With r2SCAN on r2SCAN+rVV10 geometries, we obtain for intact adsorbed NF3 on bare m-HfO2(-111) surface (at a coverage of 0.76/nm²) (remark: at best metastable, as a reacted form is lower) an adsorption-induced vacuum level shift ΔE_vac (relative to the surface without adsorbate) of -0.16 eV.